Task: estimate the DFT (LDA) result for monoclinic MnAsTe3 (C2/m).
Answer: energy of formation 0.01 eV per atom

Q: What does DFT (PBE) give for orthorhombic Pt2Fe5Os (Cmmm)?
A: The energy of formation is 0.00 eV per atom.

Q: What does SevenNet-l3i5 (machine-learned potential) give for tetragonal TiSnPb2O6 (P4/mmm)?
A: The energy of formation is -1.82 eV per atom.

Task: estimate the WC result for tetragonal MoWSe6 (P4mm).
Answer: energy of formation 0.21 eV per atom

Task: estimate the DFT (PBE) result for rhombohedral GaYO3 (R-3c).
Answer: energy of formation -2.65 eV per atom

Task: estimate the WC result for rhombohedral MoTiC (R3m).
Answer: energy of formation -0.47 eV per atom

Task: estimate the PBE+D3 result for Hg4SeTe3 (P-43m).
Answer: energy of formation -0.19 eV per atom

Q: What does DFT (PBE) give for HfTa2Nb2N5 (R3m)?
A: The energy of formation is -1.05 eV per atom.